crystal	symmetry	case	experiment	method	remark	result
GeBiSbTe4	R3m	-	GeBiSbTe4 (trigonal, R-3m): band gap 0.2 eV	HSE06@PBE	doubtful: the step to a band edge, which was taken from another method's bands, may not hold here	calculated widest gap near the Fermi level 0.246 eV; calculated gap between filled and empty levels 0.246 eV
Al3 As2 B1 P2	P3m1	-	-	HSE06	-	calculated widest gap near the Fermi level 1.468 eV; calculated gap between filled and empty levels 1.468 eV
Fe3 In1 O6	R3	-	-	HSEsol	-	calculated widest gap near the Fermi level 3.199 eV; calculated gap between filled and empty levels 3.199 eV; largest spin moment on one atom 4.166 μB
C1 Si1	P3m1	B_C (site 3 of 5), 1 of 20 replaced	undoped C1 Si1 (phase not stated): band gap 3.2 eV	PBEsol+D3(BJ)	-	calculated widest gap near the Fermi level 1.057 eV; calculated gap between filled and empty levels 0.000 eV